PBE predicts that monoclinic Ge3Sn2SiN8 in Pm (remark: doubtful: it includes the strain energy of another functional's geometry) has a heat of formation of 0.01 eV atom⁻¹.
PBE predicts that monoclinic LaYAl2O6 in Pm has a heat of formation of -3.06 eV atom⁻¹.
PBEsol gives CdHgS2 in P3m1 a heat of formation of -0.40 eV atom⁻¹.
PBE gives orthorhombic ZrTi2V2N5 in Immm a heat of formation of -1.39 eV atom⁻¹.
PBE+D3(BJ) gives SrHg2SnO5 in P3m1 a heat of formation of -1.03 eV atom⁻¹.
MS2 predicts that rock-salt AgBr in Fm-3m has a heat of formation of -0.29 eV atom⁻¹. As measured, AgBr (Fm-3m) has a formation enthalpy of -100.4 kJ/mol (bromargyrite, 298 K).
SCAN gives orthorhombic Hf2TiRuN4 in Pmmm a heat of formation of -1.38 eV atom⁻¹.
PBE gives orthorhombic GeSc2SeTe3 in Imm2 a heat of formation of -0.89 eV atom⁻¹.
PBE+U predicts that monoclinic Mg2CoNb2O8 in C2/c has a heat of formation of -2.81 eV atom⁻¹.
r2SCAN predicts that rhombohedral SnZnSeTe in R3m (remark: doubtful: it includes the strain energy of another functional's geometry) has a heat of formation of -0.37 eV atom⁻¹.
PBE predicts that monoclinic SnSi11 in Cm has a heat of formation of 0.13 eV atom⁻¹.
MACE-MPA-0+D3(BJ) (machine-learned potential) predicts that orthorhombic Ba3SnTi2O9 in Cmmm has a heat of formation of -3.02 eV atom⁻¹.
TPSS gives Ba2RuTaO6 in Fm-3m (remark: doubtful: it includes the strain energy of another functional's geometry) a heat of formation of -2.50 eV atom⁻¹.
rev-vdW-DF2 gives trigonal Sn6C5Ge in P3m1 a heat of formation of 0.76 eV atom⁻¹.
MACE-MPA-0 (machine-learned potential) gives scheelite-type KO4I a heat of formation of -0.93 eV atom⁻¹. In the lab, it shows a formation enthalpy of -112.8 kcal/mol (298 K).
PBE gives tetragonal V3PtZn8 in P4/mmm (remark: not the ground state; doubtful) a heat of formation of -0.10 eV atom⁻¹.
WC gives hexagonal pentatitanium trisilicide in P63/mcm (remark: doubtful: it includes the strain energy of another functional's geometry) a heat of formation of -0.81 eV atom⁻¹. Experimentally, it has a formation enthalpy of -579.8 kJ/mol (298 K).
PBEsol predicts that Ac2ZnGe in Fm-3m has a heat of formation of -0.42 eV atom⁻¹.
rev-vdW-DF2 gives orthorhombic AuBiH4 in Cmmm a heat of formation of 0.48 eV atom⁻¹.
PET-MAD-S 1.6 (machine-learned potential) predicts that orthorhombic SiGe7 in Pmm2 has a heat of formation of 0.00 eV atom⁻¹.
LDA gives tetragonal zinc tantalate in P42/mnm (remark: doubtful: it includes the strain energy of another functional's geometry) a heat of formation of -2.89 eV atom⁻¹.
PBE gives cubic RbTe2O6 in Fd-3m a heat of formation of -1.13 eV atom⁻¹.
MACE-MPA-0 (machine-learned potential) predicts that rhombohedral Sc2YAlO6 in R3 has a heat of formation of -3.50 eV atom⁻¹.
PET-OMAD-S+D3(BJ) (machine-learned potential) predicts that tetragonal In2AsSb in P-4m2 has a heat of formation of -0.04 eV atom⁻¹.